Calculated properties

Compound & Case & Theory & Remark & Inhibitor-induced shift in transition-state energy (inhibited minus uninhibited surface, each at its best site) [eV] \\
\hline
amorphous Al$_2$O$_3$ with 7.2 OH/nm² & reaction O-H* + MoF6 → O-MoF5* + HF at a full inhibitor layer of acetic acid (bound by AcOH + OH* → C2H3O2* + H2O; 5.4 per nm²), A = 1.11 nm² per cell & rev-vdW-DF2//r2SCAN+rVV10 & not checked against measurements; from a constrained structure, not a true saddle; its electronic state is in doubt; one patch of a glass that a learned potential made; the constraint may raise the top; the inhibitors move aside, over an unknown barrier; the reference layer relaxed to a lower form; the slab has a lower form; the true top may be higher & 2.97 \\